Relaxed structures from a DFT study of these cases:
- an O vacancy with added H near the interface of amorphous La2O3 on amorphous SiO2
- an O vacancy near the interface of amorphous La2O3 on amorphous SiO2

They can include metastable forms and reference structures, such as a clean host or a free molecule. Learned potentials proposed many of the starting structures, and made any amorphous part.

A periodic cell (HLa36O123Si35, charge -1), relaxed in r2SCAN:
195
Lattice="11 0 0 0 11 0 0 0 26.0342" pbc="T T T"
Si 1.351 3.899 0.073
La 4.859 10.451 0.082
O 5.704 8.097 0.26
O 0.915 8.202 0.354
La 1.306 0.871 0.484
O 7.374 10.849 0.556
O 9.939 0.441 0.81
La 8.702 2.997 0.81
O 2.717 3.338 0.827
O 0.104 3.292 0.905
La 10.306 6.441 0.971
O 2.974 10.44 1.094
La 2.79 7.036 1.414
O 6.092 3.259 1.515
O 8.765 4.965 2.227
La 7.222 8.979 2.429
O 5.35 10.546 2.422
O 0.889 6.122 2.63
O 9.49 8.277 2.589
La 6.424 5.318 2.774
O 1.258 0.923 2.903
O 8.567 2.022 2.855
O 4.067 5.704 2.915
La 10.031 0.026 3.295
La 2.662 3.801 3.338
La 6.316 1.527 3.416
O 2.736 8.295 3.397
La 3.088 10.613 3.511
O 6.384 7.479 3.971
O 4.022 2.169 4.066
La 9.546 3.89 4.336
La 0.15 7.56 4.3
O 7.874 10.252 4.337
O 6.899 4.029 4.518
O 0.952 3.61 4.892
O 0.344 9.854 4.908
O 10.063 1.604 5.041
La 3.995 7.142 4.974
O 3.56 4.891 5.579
O 6.303 1.416 5.737
O 10.019 5.773 5.653
La 1.196 1.435 5.831
La 7.458 8.518 5.992
O 2.968 10.667 5.985
O 1.809 7.332 6.111
La 5.31 3.476 6.189
La 8.426 1.009 6.488
La 1.448 5.069 6.767
O 5.266 8.167 6.795
La 1.169 9.369 7.147
O 9.318 8.16 7.378
O 8.748 3.159 7.467
O 7.333 10.23 7.621
La 4.802 10.494 7.629
O 10.605 0.252 7.723
O 1.52 2.743 7.723
La 8.902 5.787 7.918
O 6.272 4.984 8.036
O 5 1.997 8.249
O 10.951 5.194 8.607
O 2.759 9.915 8.662
O 2.917 5.294 8.858
La 4.838 6.745 9.029
La 10.527 2.743 9.118
La 9.135 9.825 9.095
La 7.012 2.998 9.201
La 3.174 2.869 9.398
O 5.171 9.088 9.768
O 8.757 1.34 9.911
O 8.653 4.397 10.103
H 0.396 8.866 10.329
La 1.199 5.897 10.505
O 1.136 3.562 10.736
La 2.984 9.791 10.883
O 2.716 1.174 10.989
O 5.986 6.476 11.129
O 3.109 7.251 11.104
O 6.514 2.501 11.521
O 8.552 9.982 11.468
O 4.118 3.817 11.558
La 6.51 8.76 11.576
La 8.085 5.421 11.998
La 8.495 1.209 12.173
O 5.053 10.567 12.349
Si 5.383 3.226 12.414
La 2.019 2.532 12.614
O 10.683 6.273 12.69
La 10.178 8.747 12.651
La 4.251 6.115 12.776
O 10.971 1.434 12.949
O 1.528 9.614 13.019
O 8.863 3.434 13.226
O 5.987 4.479 13.222
O 1.932 5.019 13.213
O 4.662 2.085 13.381
O 8.191 7.635 13.417
Si 4.818 0.471 13.635
Si 0.581 5.62 13.868
O 5.675 7.76 13.861
O 9.493 10.664 14.05
O 3.368 0.146 14.31
Si 10.59 0.779 14.396
Si 2.06 10.174 14.42
O 6.113 0.344 14.64
Si 7.098 7.76 14.612
Si 9.457 3.51 14.708
O 10.756 4.509 14.736
O 0.98 6.824 14.946
O 0.925 0.138 15.121
O 9.954 2.046 15.256
O 3.558 6.378 15.444
O 2.525 8.916 15.356
O 7.324 9.125 15.477
O 8.282 4.077 15.707
O 7.365 6.57 15.695
Si 2.254 7.384 15.751
Si 6.691 10.526 15.916
O 5.639 4.722 16.228
Si 7.237 5.12 16.363
Si 4.244 5.42 16.617
O 7.796 0.396 16.727
O 5.425 10.279 16.907
O 3.098 4.326 16.973
O 2.106 7.363 17.369
O 0.971 2.893 17.746
O 4.486 6.407 17.884
O 7.61 5.176 17.962
Si 8.28 1.165 18.052
O 9.89 1.346 18.123
O 7.561 2.608 18.197
Si 2.376 3.548 18.191
Si 3.344 7.437 18.424
Si 5.189 9.902 18.448
O 3.41 2.393 18.642
O 3.93 8.916 18.564
Si 10.751 2.559 18.765
O 9.763 3.841 18.927
Si 8.14 3.961 18.888
O 6.541 9.195 19.045
O 4.84 0.246 19.284
O 7.87 0.386 19.401
O 1.956 4.543 19.411
Si 3.767 1.324 19.799
O 2.85 6.95 19.858
Si 7.601 9.941 20.026
O 0.363 2.178 20.227
O 2.429 0.549 20.276
O 9.039 9.222 20.258
O 7.616 4.089 20.414
Si 2.505 5.543 20.555
O 4.403 2.183 21.02
Si 1.1 1.015 21.093
O 3.851 4.84 21.1
O 0.31 8.206 21.23
O 0.049 10.804 21.182
Si 10.248 9.418 21.346
O 6.804 10.131 21.412
O 1.482 5.935 21.759
Si 4.397 3.549 21.883
Si 7.455 3.825 21.995
Si 1.322 7.487 22.278
O 2.842 8.106 22.259
O 5.879 3.878 22.39
O 1.631 1.555 22.524
O 8.008 2.362 22.46
O 8.167 4.996 22.827
O 9.534 9.428 22.783
Si 6.282 10.105 22.908
O 4.729 9.701 23.108
O 3.49 3.345 23.208
Si 3.851 8.378 23.475
O 6.359 0.575 23.575
Si 2.444 2.195 23.781
O 4.888 7.197 23.822
O 0.807 7.763 23.779
O 7.15 9.045 23.761
Si 7.559 1.659 23.869
O 8.968 7.138 24.009
Si 8.732 8.713 23.965
Si 8.309 5.675 24.292
O 8.793 0.834 24.536
O 1.343 2.994 24.681
O 0.938 10.34 24.741
O 3.357 1.324 24.787
O 3.022 8.673 24.849
O 7.009 2.731 24.906
O 6.852 5.946 24.99
Si 1.312 8.829 24.972
O 9.214 4.911 25.336
Si 5.512 6.825 25.306
O 9.155 9.309 25.403
La 4.865 3.492 25.71
O 1.364 5.476 25.945
Si 8.813 10.847 25.874
O 4.534 5.772 26.03

A periodic cell (HLa36O123Si35, charge +3), relaxed in r2SCAN:
195
Lattice="11 0 0 0 11 0 0 0 26.0342" pbc="T T T"
Si 1.43 3.82 0.04
O 4.62 5.77 0.118
O 0.927 8.126 0.305
O 5.752 8.106 0.277
La 1.377 0.767 0.423
O 7.439 10.837 0.534
La 8.749 2.922 0.747
O 9.987 0.452 0.802
O 2.785 3.245 0.802
La 10.464 6.249 0.769
O 0.154 3.373 0.944
O 3.073 10.32 1.061
La 2.876 7.176 1.34
O 6.07 3.273 1.524
O 8.833 4.97 2.159
La 7.299 9.05 2.41
O 5.435 10.639 2.409
O 1.024 6.106 2.532
La 6.476 5.36 2.661
O 9.587 8.524 2.731
O 1.321 0.793 2.907
O 8.584 2.014 2.896
O 4.148 5.821 2.958
La 2.712 4.002 3.177
La 10.099 0.005 3.268
La 6.341 1.632 3.362
O 2.715 8.348 3.412
La 3.238 10.601 3.389
O 6.475 7.514 3.957
La 9.65 3.954 4.182
La 0.247 7.578 4.163
O 3.808 2.278 4.255
O 7.934 10.308 4.411
O 6.875 4.008 4.458
O 1.029 3.843 4.771
La 4.103 7.216 4.946
O 10.279 1.708 5.013
O 0.281 9.805 5.098
La 1.499 1.653 5.515
O 9.937 5.87 5.621
O 3.639 5.082 5.718
O 6.231 1.335 5.767
La 7.605 8.444 5.951
La 5.304 3.531 6.135
O 1.827 7.439 6.145
O 3.064 10.692 6.056
La 8.51 1.009 6.269
La 1.466 5.175 6.744
O 5.483 8.152 6.78
La 1.365 9.498 7.026
La 5.098 10.751 7.33
O 8.755 3.05 7.545
O 1.631 2.763 7.595
O 7.467 10.363 7.578
La 8.845 5.612 7.818
O 10.647 0.203 7.905
O 8.896 7.933 7.906
O 6.21 4.941 8.039
O 5.045 1.981 8.258
O 10.952 5.16 8.605
O 3.518 9.193 8.788
O 2.936 5.345 8.895
La 4.824 6.739 8.857
La 10.644 2.574 8.986
La 9.18 9.916 9.125
La 7.056 2.938 9.227
La 3.21 2.893 9.331
O 4.774 9.349 9.568
O 8.862 1.334 10.066
O 8.479 4.593 10.116
La 1.215 5.841 10.475
H 0.316 8.746 10.46
O 1.146 3.524 10.658
O 2.563 1.085 10.818
O 6.087 6.71 11.017
La 2.784 9.8 11.059
O 3.108 7.323 11.23
O 6.499 2.407 11.536
O 4.094 3.771 11.507
O 8.518 9.733 11.477
La 6.369 8.794 11.752
La 8.011 5.331 12.119
La 8.509 1.178 12.262
Si 5.347 3.167 12.372
O 4.815 10.498 12.4
La 1.968 2.52 12.544
O 10.57 6.303 12.622
La 4.163 6.084 12.802
La 10.137 8.763 12.92
O 10.996 1.415 13.053
O 5.955 4.461 13.123
O 1.828 5.028 13.086
O 1.446 9.674 13.114
O 8.83 3.361 13.236
O 4.589 2.056 13.341
O 8.074 7.619 13.379
Si 4.718 0.457 13.689
Si 0.5 5.64 13.793
O 5.602 7.743 13.855
O 9.468 10.691 14.104
O 3.277 0.202 14.4
Si 10.581 0.794 14.51
Si 2.011 10.184 14.542
O 6.071 0.291 14.588
Si 7.022 7.733 14.639
Si 9.417 3.507 14.735
O 10.689 4.538 14.671
O 0.928 6.87 14.828
O 0.848 0.079 15.267
O 9.931 2.07 15.315
O 3.468 6.3 15.376
O 2.523 8.878 15.357
O 7.296 9.124 15.423
O 8.219 4.089 15.664
O 7.307 6.547 15.689
Si 2.201 7.341 15.726
Si 6.651 10.514 15.918
O 5.581 4.694 16.153
Si 7.165 5.093 16.375
Si 4.173 5.354 16.58
O 7.761 0.393 16.691
O 3.044 4.25 16.921
O 5.386 10.243 16.879
O 2.042 7.289 17.331
O 0.92 2.847 17.735
O 4.43 6.364 17.813
O 7.54 5.129 17.956
Si 8.236 1.125 18.057
O 9.844 1.308 18.122
O 7.511 2.565 18.195
Si 2.341 3.477 18.168
Si 3.294 7.388 18.389
Si 5.15 9.846 18.431
O 3.88 8.867 18.493
O 3.385 2.327 18.602
Si 10.707 2.522 18.768
O 9.709 3.802 18.922
Si 8.087 3.917 18.893
O 6.505 9.125 19.002
O 4.808 0.183 19.273
O 7.817 0.308 19.374
O 1.958 4.484 19.384
Si 3.733 1.268 19.774
O 2.835 6.895 19.827
Si 7.582 9.849 19.987
O 2.391 0.5 20.246
O 0.33 2.146 20.225
O 9.033 9.152 20.217
O 7.547 4.057 20.411
Si 2.5 5.483 20.528
O 4.364 2.131 21.001
Si 1.066 0.965 21.068
O 3.846 4.794 21.094
O 0.359 8.18 21.177
O 0.002 10.766 21.165
Si 10.25 9.352 21.296
O 6.798 10.002 21.39
O 1.48 5.881 21.732
Si 4.37 3.491 21.867
Si 7.414 3.806 21.991
Si 1.35 7.437 22.224
O 2.891 8.02 22.256
O 5.844 3.799 22.432
O 1.617 1.476 22.511
O 8.015 2.365 22.473
O 9.555 9.303 22.749
O 8.093 5.016 22.808
Si 6.334 9.998 22.897
O 3.464 3.286 23.206
O 4.781 9.615 23.18
Si 3.888 8.28 23.478
O 6.438 0.472 23.567
Si 2.45 2.101 23.747
O 0.818 7.713 23.73
Si 7.59 1.608 23.849
O 7.196 8.942 23.77
O 4.923 7.103 23.871
Si 8.785 8.64 23.971
O 9.034 7.066 24.151
Si 8.319 5.609 24.288
O 8.862 0.845 24.531
O 1.349 2.851 24.711
O 0.977 10.281 24.736
O 3.386 1.234 24.753
O 3.036 8.579 24.845
O 7.003 2.627 24.936
Si 1.332 8.756 24.913
O 6.899 5.881 25.077
O 9.24 4.753 25.257
Si 5.574 6.803 25.352
O 9.224 9.301 25.383
La 4.905 3.514 25.599
Si 8.881 10.831 25.841
O 1.51 5.395 25.856
La 4.95 10.462 25.987

A periodic cell (HLa36O123Si35, charge +3), relaxed in r2SCAN:
195
Lattice="11 0 0 0 11 0 0 0 26.0342" pbc="T T T"
La 1.364 0.887 0.343
O 4.708 5.814 0.262
O 0.923 8.204 0.339
O 5.814 8.161 0.284
O 7.45 10.894 0.603
O 2.776 3.382 0.672
O 10.003 0.491 0.809
La 8.757 3.003 0.766
La 10.308 6.453 0.83
O 0.189 3.374 0.903
O 3.003 10.437 1.013
La 2.789 7.11 1.336
O 6.002 3.255 1.488
O 8.725 4.954 2.184
La 7.322 9.026 2.381
O 5.356 10.649 2.399
O 0.921 6.105 2.517
O 9.519 8.202 2.491
La 6.295 5.353 2.638
O 1.385 1.108 2.885
O 8.552 2.061 2.932
La 2.313 3.979 3.033
O 3.958 5.664 3.151
La 10.16 0.178 3.259
La 6.337 1.622 3.274
O 2.66 8.322 3.325
La 3.101 10.566 3.357
O 6.35 7.522 3.896
La 0.158 7.577 4.169
La 9.4 4.09 4.29
O 6.826 4.005 4.42
O 8.064 10.22 4.35
O 3.534 2.72 4.585
O 0.369 9.86 4.797
O 0.881 4.145 4.926
O 10.28 1.802 5.004
La 4.063 7.3 4.953
O 9.342 6.235 5.527
O 6.162 1.344 5.617
La 1.511 1.83 5.55
O 3.09 10.723 5.812
La 7.618 8.351 5.899
La 5.251 3.538 6.095
O 1.702 7.476 6.133
La 8.429 1.024 6.18
O 3.988 5.542 6.504
O 5.427 8.266 6.71
La 1.677 5.257 6.919
La 1.339 9.656 6.936
La 4.967 10.684 7.335
O 8.758 3.041 7.497
O 7.424 10.393 7.473
O 1.67 2.806 7.675
O 10.505 0.198 7.849
La 8.831 5.627 7.853
O 6.433 4.963 8.079
O 8.709 7.918 8.071
O 5.079 2.057 8.223
O 0.003 5.167 8.566
O 2.898 10.17 8.586
La 4.961 6.664 8.651
La 10.605 2.543 8.951
La 8.983 9.981 9.083
La 7.075 2.934 9.227
O 2.95 5.405 9.237
La 3.259 2.896 9.422
O 5.256 8.984 9.79
O 8.77 1.288 10.069
O 8.659 4.505 10.147
La 1.053 5.643 10.567
O 1.115 3.381 10.687
La 3.304 9.997 10.741
O 2.874 1.218 11.008
O 5.971 6.432 11.139
O 2.634 7.559 11.493
O 6.579 2.643 11.588
La 6.525 8.643 11.613
O 8.771 9.614 11.561
O 4.086 3.796 11.665
La 7.973 5.173 12.143
H 2.105 8.047 12.163
O 5.385 10.679 12.245
La 8.458 1.107 12.284
Si 5.371 3.218 12.495
O 10.597 6.32 12.633
La 2.024 2.47 12.653
La 4.214 6.054 12.754
O 1.371 9.512 12.935
O 10.943 1.425 12.974
O 1.801 4.968 13.122
O 8.8 3.255 13.326
O 5.915 4.485 13.334
La 10.024 8.717 13.291
O 4.706 2.042 13.426
O 8.063 7.389 13.442
Si 4.915 0.428 13.583
Si 0.496 5.634 13.814
O 5.567 7.738 13.831
O 3.386 10.985 13.949
O 9.463 10.771 14.225
Si 2.063 10.09 14.273
Si 10.644 0.845 14.468
Si 6.964 7.648 14.636
O 6.085 0.27 14.695
O 10.62 4.6 14.698
Si 9.422 3.492 14.795
O 0.943 6.866 14.839
O 1.01 0.106 15.034
O 2.576 8.851 15.191
O 7.365 9.071 15.335
O 10.098 2.113 15.359
O 3.498 6.276 15.372
O 8.211 4.065 15.717
Si 2.253 7.349 15.681
O 7.172 6.522 15.77
Si 6.693 10.419 15.942
O 5.549 4.605 16.251
Si 7.126 5.046 16.425
Si 4.162 5.34 16.607
O 7.784 0.29 16.75
O 2.987 4.287 16.948
O 5.445 10.06 16.897
O 2.078 7.392 17.281
O 0.926 2.82 17.737
O 4.41 6.374 17.827
O 7.531 5.094 17.997
Si 8.254 1.079 18.083
O 9.861 1.269 18.114
O 7.524 2.52 18.204
Si 2.33 3.47 18.187
Si 3.281 7.407 18.395
Si 5.184 9.808 18.473
O 3.405 2.333 18.578
O 3.895 8.864 18.6
Si 10.712 2.487 18.764
O 9.715 3.764 18.923
Si 8.094 3.875 18.907
O 6.527 9.105 19.09
O 4.855 0.205 19.224
O 7.861 0.296 19.426
O 1.935 4.432 19.437
Si 3.777 1.281 19.748
O 2.735 6.886 19.793
Si 7.604 9.849 20.054
O 2.444 0.506 20.238
O 0.335 2.104 20.214
O 9.041 9.132 20.287
O 7.568 4.022 20.428
Si 2.491 5.477 20.533
O 4.411 2.164 20.963
O 3.895 4.839 21.034
Si 1.104 0.945 21.051
O 0.351 8.134 21.229
O 0.07 10.723 21.163
Si 10.277 9.338 21.342
O 6.811 10.064 21.442
Si 4.399 3.533 21.819
O 1.515 5.859 21.781
Si 7.432 3.8 22.009
Si 1.362 7.416 22.272
O 2.904 8.004 22.288
O 5.856 3.827 22.438
O 1.635 1.492 22.485
O 8.006 2.35 22.49
O 8.126 5.006 22.822
O 9.588 9.349 22.801
Si 6.328 10.023 22.942
O 3.455 3.355 23.135
O 4.783 9.609 23.206
Si 3.884 8.285 23.52
O 6.412 0.491 23.634
Si 2.443 2.184 23.694
O 0.836 7.729 23.772
O 7.203 8.96 23.789
Si 7.586 1.619 23.88
O 4.887 7.092 23.948
Si 8.79 8.674 23.998
O 9.035 7.096 24.151
Si 8.332 5.632 24.291
O 8.854 0.843 24.547
O 1.316 2.963 24.608
O 3.369 1.34 24.726
O 0.966 10.32 24.717
O 7.028 2.669 24.949
O 3.036 8.619 24.88
Si 1.332 8.804 24.937
O 6.902 5.899 25.065
O 9.249 4.81 25.29
Si 5.604 6.838 25.406
O 9.199 9.319 25.429
La 4.905 3.555 25.539
O 1.423 5.508 25.834
Si 8.877 10.862 25.877
Si 1.383 3.927 25.974
La 4.922 10.498 26.03

A periodic cell (HLa36O123Si35, charge +3), relaxed in r2SCAN:
195
Lattice="11 0 0 0 11 0 0 0 26.0342" pbc="T T T"
Si 1.374 3.848 0.032
O 4.573 5.771 0.086
O 5.728 8.095 0.289
O 0.905 8.161 0.304
La 1.347 0.805 0.414
O 7.423 10.811 0.552
O 9.966 0.447 0.81
La 8.735 2.931 0.775
O 2.748 3.308 0.792
La 10.363 6.356 0.799
O 0.131 3.296 0.923
O 3.037 10.351 1.037
La 2.824 7.138 1.319
O 6.015 3.283 1.543
O 8.797 4.927 2.198
La 7.255 9.014 2.413
O 5.396 10.622 2.401
O 0.972 6.082 2.523
O 9.508 8.304 2.573
La 6.436 5.355 2.691
O 1.28 0.804 2.912
O 8.518 1.98 2.944
O 4.11 5.807 2.951
La 10.068 0.006 3.249
La 2.654 4.014 3.173
La 6.245 1.635 3.339
O 2.673 8.313 3.381
La 3.184 10.556 3.373
O 6.403 7.506 4.007
La 0.133 7.486 4.142
La 9.571 3.92 4.228
O 3.745 2.3 4.268
O 7.939 10.198 4.424
O 6.842 3.991 4.475
O 0.975 3.853 4.805
La 4.026 7.22 4.949
O 10.269 1.657 5.021
O 0.171 9.728 4.951
La 1.501 1.664 5.493
O 9.804 5.877 5.618
O 6.15 1.315 5.729
O 3.619 5.059 5.7
O 3.025 10.605 5.939
La 7.501 8.423 5.983
La 5.279 3.518 6.147
O 1.757 7.385 6.131
La 8.412 1.007 6.205
La 1.498 5.141 6.777
O 5.325 8.214 6.841
La 1.219 9.482 6.902
La 4.966 10.683 7.415
O 8.743 3.029 7.52
O 7.377 10.365 7.521
O 1.618 2.683 7.648
La 8.837 5.611 7.831
O 10.552 0.154 7.929
O 8.859 7.949 7.958
O 6.291 4.97 8.053
O 5.055 1.979 8.266
O 10.976 5.152 8.617
O 2.651 10.297 8.807
O 2.972 5.282 8.895
H 2.122 0.094 8.96
La 10.592 2.589 8.993
La 4.903 6.761 8.985
La 9.014 9.985 9.099
La 7.047 2.95 9.235
La 3.237 2.878 9.369
O 5.218 9.143 9.834
O 8.776 1.306 10.083
O 8.592 4.518 10.113
La 1.272 5.741 10.485
O 1.173 3.458 10.67
O 2.788 1.148 10.994
O 6.151 6.562 11.078
O 3.131 7.327 11.076
La 3.291 9.871 11.067
O 6.583 2.614 11.585
O 4.122 3.849 11.557
O 8.831 9.642 11.562
La 6.587 8.748 11.656
La 8.038 5.256 12.12
La 8.491 1.164 12.299
O 5.341 10.705 12.338
Si 5.383 3.28 12.434
La 2.038 2.516 12.61
O 10.648 6.377 12.57
La 4.208 6.155 12.768
O 10.971 1.482 13.006
O 1.476 9.605 12.973
O 1.866 5.056 13.074
O 5.947 4.56 13.235
O 8.812 3.311 13.31
La 10.122 8.761 13.273
O 4.679 2.135 13.396
O 8.122 7.48 13.473
Si 4.924 0.536 13.648
Si 0.54 5.69 13.754
O 5.615 7.814 13.812
O 3.418 0.076 14.083
O 9.497 10.803 14.223
Si 2.093 10.164 14.355
Si 10.656 0.895 14.495
O 10.681 4.624 14.621
Si 7 7.732 14.646
O 6.138 0.428 14.719
Si 9.451 3.555 14.771
O 0.959 6.915 14.807
O 1.007 0.157 15.092
O 2.572 8.903 15.263
O 7.35 9.167 15.335
O 10.083 2.167 15.366
O 3.503 6.317 15.368
O 8.263 4.18 15.69
Si 2.252 7.38 15.693
O 7.183 6.612 15.791
Si 6.706 10.518 15.952
O 5.585 4.661 16.206
Si 7.155 5.122 16.417
Si 4.181 5.359 16.584
O 7.818 0.333 16.781
O 3.025 4.278 16.913
O 5.428 10.178 16.874
O 2.073 7.369 17.293
O 0.931 2.848 17.744
O 4.424 6.374 17.817
O 7.546 5.141 17.994
Si 8.266 1.125 18.117
O 9.873 1.303 18.17
O 7.544 2.571 18.195
Si 2.348 3.492 18.167
Si 3.3 7.412 18.386
Si 5.178 9.851 18.44
O 3.907 8.878 18.532
O 3.403 2.349 18.588
Si 10.729 2.533 18.793
O 9.729 3.812 18.936
Si 8.106 3.922 18.91
O 6.538 9.154 19.019
O 4.83 0.212 19.242
O 1.958 4.489 19.388
O 7.831 0.355 19.458
Si 3.752 1.289 19.76
O 2.8 6.91 19.806
Si 7.595 9.876 20.024
O 2.413 0.517 20.238
O 0.355 2.163 20.248
O 9.045 9.174 20.227
O 7.568 4.046 20.428
Si 2.498 5.498 20.524
O 4.38 2.157 20.986
Si 1.091 0.97 21.074
O 3.857 4.822 21.079
O 0.353 8.181 21.18
O 0.029 10.77 21.176
Si 10.26 9.365 21.308
O 6.793 10.001 21.416
O 1.485 5.888 21.736
Si 4.376 3.516 21.855
Si 7.419 3.804 22.007
Si 1.345 7.444 22.229
O 2.885 8.032 22.251
O 5.846 3.819 22.432
O 1.641 1.476 22.515
O 8.005 2.361 22.494
O 8.104 5.008 22.827
O 9.548 9.312 22.754
Si 6.32 10.012 22.919
O 3.461 3.315 23.188
O 4.766 9.632 23.189
Si 3.876 8.293 23.478
O 6.412 0.488 23.585
Si 2.45 2.136 23.746
O 0.81 7.732 23.73
O 7.187 8.962 23.793
Si 7.574 1.613 23.873
O 4.915 7.121 23.863
Si 8.776 8.648 23.975
O 9.014 7.072 24.152
Si 8.302 5.613 24.305
O 8.839 0.835 24.545
O 1.339 2.893 24.687
O 0.973 10.307 24.722
O 3.387 1.288 24.768
O 3.023 8.589 24.845
Si 1.319 8.781 24.912
O 6.996 2.635 24.961
O 6.873 5.884 25.076
O 9.211 4.779 25.302
Si 5.547 6.804 25.349
O 9.226 9.298 25.387
La 4.874 3.513 25.598
O 1.401 5.425 25.869
Si 8.861 10.821 25.853
La 4.921 10.458 25.992

A periodic cell (HLa36O123Si35, charge +3), relaxed in r2SCAN:
195
Lattice="11 0 0 0 11 0 0 0 26.0342" pbc="T T T"
Si 1.375 3.912 0.042
O 4.609 5.823 0.136
O 0.892 8.205 0.32
O 5.743 8.156 0.29
La 1.337 0.871 0.425
O 7.409 10.896 0.561
O 9.954 0.508 0.817
La 8.729 2.993 0.781
O 2.747 3.37 0.805
La 10.349 6.411 0.85
O 0.129 3.366 0.931
O 3.009 10.412 1.063
La 2.81 7.169 1.328
O 6.013 3.331 1.502
O 8.766 4.968 2.237
La 7.256 9.08 2.356
O 5.376 10.656 2.41
La 6.356 5.412 2.631
O 0.954 6.151 2.551
O 9.522 8.369 2.571
O 1.272 0.927 2.912
O 8.496 2.066 2.951
O 4.042 5.819 2.965
La 2.549 4.044 3.211
La 10.072 0.075 3.252
La 6.213 1.699 3.298
O 2.649 8.349 3.389
La 3.149 10.601 3.424
O 6.364 7.57 3.929
La 0.203 7.641 4.148
O 3.71 2.348 4.297
La 9.397 3.982 4.289
O 6.766 4.099 4.447
O 7.984 10.148 4.435
O 0.841 3.935 4.858
O 0.325 9.893 4.91
O 10.186 1.712 5.032
La 4.003 7.231 4.965
La 1.411 1.668 5.497
O 6.278 1.437 5.63
O 3.585 5.072 5.696
O 9.412 6.23 5.705
La 7.587 8.278 5.816
O 3.114 10.576 5.96
La 5.229 3.478 6.128
O 1.704 7.404 6.135
La 8.389 0.926 6.225
La 1.522 5.147 6.822
O 5.431 8.037 6.83
La 1.296 9.543 7.034
H 10.045 7.516 7.107
O 8.714 3.095 7.503
O 7.483 10.141 7.495
O 1.599 2.694 7.606
La 4.932 10.401 7.558
O 9.685 8.043 7.847
O 10.547 0.256 7.928
La 8.717 5.463 7.916
O 6.279 4.887 8.119
O 5.07 1.847 8.263
O 10.911 5.08 8.606
O 2.868 9.815 8.723
O 2.949 5.201 8.881
La 10.59 2.572 8.977
La 4.864 6.702 9.032
La 9.092 10.032 9.113
La 3.212 2.733 9.334
La 6.983 2.843 9.252
O 5.382 9.071 9.794
O 8.748 1.246 10.049
O 8.55 4.452 10.141
La 1.286 5.671 10.479
O 1.168 3.395 10.656
La 3.235 9.803 10.903
O 2.799 1.1 10.987
O 3.19 7.208 11.045
O 6.193 6.524 11.094
O 4.131 3.791 11.51
O 8.855 9.608 11.536
O 6.573 2.524 11.594
La 6.581 8.733 11.687
La 8.026 5.227 12.149
La 8.49 1.128 12.305
O 5.273 10.645 12.319
Si 5.368 3.218 12.413
La 2.044 2.453 12.596
O 10.647 6.336 12.559
La 4.223 6.107 12.786
O 1.482 9.562 12.93
O 10.962 1.432 12.999
O 1.862 5.007 13.061
O 5.939 4.493 13.22
O 8.794 3.26 13.324
La 10.144 8.729 13.255
O 4.652 2.09 13.381
O 8.14 7.478 13.491
Si 4.886 0.485 13.626
Si 0.537 5.643 13.742
O 5.627 7.76 13.84
O 3.386 0.073 14.117
O 9.458 10.772 14.203
Si 2.087 10.113 14.32
Si 10.639 0.841 14.486
O 10.671 4.582 14.609
O 6.124 0.376 14.679
Si 7.016 7.711 14.667
Si 9.448 3.508 14.778
O 0.956 6.866 14.798
O 0.965 0.058 15.073
O 2.579 8.851 15.219
O 10.09 2.12 15.363
O 3.501 6.278 15.366
O 7.335 9.142 15.378
O 8.268 4.132 15.709
Si 2.249 7.341 15.677
O 7.224 6.577 15.791
Si 6.696 10.516 15.946
O 5.592 4.651 16.214
Si 7.167 5.095 16.424
Si 4.187 5.347 16.595
O 7.808 0.362 16.752
O 3.034 4.27 16.938
O 5.428 10.21 16.893
O 2.069 7.356 17.279
O 0.923 2.861 17.751
O 4.425 6.381 17.814
O 7.549 5.139 18.001
Si 8.256 1.132 18.103
O 9.863 1.313 18.165
O 7.533 2.576 18.214
Si 2.339 3.498 18.188
Si 3.294 7.417 18.373
Si 5.165 9.861 18.45
O 3.891 8.888 18.511
O 3.384 2.349 18.617
Si 10.72 2.538 18.796
Si 8.101 3.927 18.926
O 9.722 3.815 18.952
O 6.513 9.148 19.044
O 4.817 0.213 19.267
O 7.821 0.344 19.431
O 1.945 4.502 19.403
Si 3.749 1.296 19.788
O 2.791 6.927 19.799
Si 7.577 9.883 20.033
O 0.353 2.17 20.248
O 2.416 0.526 20.284
O 9.025 9.182 20.257
O 7.559 4.077 20.439
Si 2.492 5.521 20.528
O 4.39 2.177 21
Si 1.082 0.989 21.092
O 3.857 4.845 21.071
O 0.337 8.2 21.201
O 0.019 10.789 21.184
Si 10.246 9.387 21.327
O 6.78 10.05 21.424
O 1.491 5.919 21.749
Si 4.376 3.545 21.855
Si 7.414 3.841 22.019
Si 1.34 7.474 22.245
O 2.877 8.069 22.262
O 5.84 3.86 22.445
O 1.613 1.514 22.535
O 7.996 2.394 22.494
O 8.108 5.04 22.841
O 9.548 9.363 22.78
Si 6.309 10.053 22.928
O 3.451 3.35 23.183
O 4.755 9.671 23.201
Si 3.862 8.337 23.493
O 6.404 0.527 23.599
O 0.811 7.77 23.747
Si 2.433 2.184 23.752
O 7.175 8.995 23.793
Si 7.565 1.655 23.876
O 4.891 7.157 23.888
Si 8.764 8.694 23.991
O 9.016 7.12 24.156
Si 8.307 5.662 24.313
O 8.835 0.882 24.544
O 1.337 2.96 24.694
O 0.952 10.351 24.743
O 3.369 1.336 24.777
O 3.013 8.645 24.86
Si 1.305 8.827 24.93
O 6.991 2.688 24.955
O 6.874 5.939 25.073
O 9.21 4.838 25.325
Si 5.554 6.859 25.362
O 9.189 9.348 25.411
La 4.863 3.565 25.577
O 1.408 5.491 25.89
Si 8.848 10.883 25.859
La 4.879 10.513 26.007
